PBEsol predicts that ordered Al0.25In0.75 (I4/mmm) has a D_calc of 6.556 g/cc, an avg. NN distance rNN of 3.160 Å, a lattice constant a of 4.752 Å, a c of 8.334 Å, an average distance between In and its 12 nearest neighbours of 3.227 Å and an average distance between Al and its 12 nearest neighbours of 3.227 Å.
PBEsol gives the (100) facet of HfO2 (Pca2_1) (thickness t = 10.4 Å) an ionization potential of 7.20 eV.